formula  system  theory  remark  result
clean Si(001)-2x1 with its in-plane lattice constant changed by +3.0%  reaction SiH2Cl2(g) → SiHCl2* + H* (dissociative adsorption) at the two atoms of one dimer (bare Si and bare Si), surface cell area 2.51 nm²  r²SCAN+rVV10  not checked against measurements  E$_{ads}$ before reaction (negative = bound) -0.44 eV; reaction energy from separated reactants to product -2.45 eV
α-cristobalite SiO$_2$(101) surface with 4.9 single silanols/nm²  etch step (*O)3Si(SH) + HCl(g) → (*O)3SiCl + H2S(g) (HCl replacing SH), 1.63 nm² supercell  rev-vdW-DF2//r²SCAN+rVV10  not checked against measurements  adsorption energy E$_{ads}$ before reaction (negative = exothermic) -0.35 eV; reaction energy ΔE$_r$ (free reactants → free products) -0.20 eV; reaction energy from separated reactants to adsorbed products -0.63 eV; desorption energy E$_{des}$ of the volatile product 0.43 eV
β-Si3N4(0001) with 6.0 NH2 and 6.0 NH per nm²  reaction N-H* + Hf(OtBu)4 → N-Hf(OtBu)3* + tBuOH (first ligand exchange), 1.50 nm² cell  RPBE//r²SCAN+rVV10  not checked against measurements  E$_{ads}$ before reaction (negative = bound) 0.91 eV; net reaction energy including product desorption, from separated reactants to separated products 1.24 eV; reaction energy ΔE, separated reactants → separated products, at the most favorable site found 1.51 eV; reaction energy from separated reactants to adsorbed products, before desorption 2.39 eV; energy of desorption of the gaseous product -1.15 eV
clean Ge(100) surface in the p(2×2) buckled-dimer reconstruction  etch step CHF3(g) → CHF2 (on 1 Ge) + F (on 1 Ge) (CHF3 breaking its C-F bond), surface unit cell of 1.28 nm²  r²SCAN+rVV10  not checked against measurements  E$_{ads}$ before reaction (negative = bound) -0.26 eV; reaction energy relative to the separated reactants -1.32 eV
H-terminated Si$_{0.5}$Ge$_{0.5}$(100)-(2×1) with one H per dimer atom  etch step (*Ge)(*GeH)(*Si)Si(OH) + H2O(g) → (*Ge)(*GeH)Si(OH)2 + *SiH (H2O breaking the Si-Si back bond), Si site with initial bond lengths Si–O 1.66 Å, Si–Si 2.36 Å, Si–Ge 2.40 and 2.47 Å, cleavage of the 2.36 Å bond, 1.22 nm² surface cell  r²SCAN+rVV10  not checked against measurements; one random arrangement of the alloy  adsorption energy E$_{ads}$ before reaction (negative = exothermic) -0.53 eV; product energy relative to the separated reactants -0.52 eV; energy of reaction from isolated reactants to product at the most favorable site sampled -0.58 eV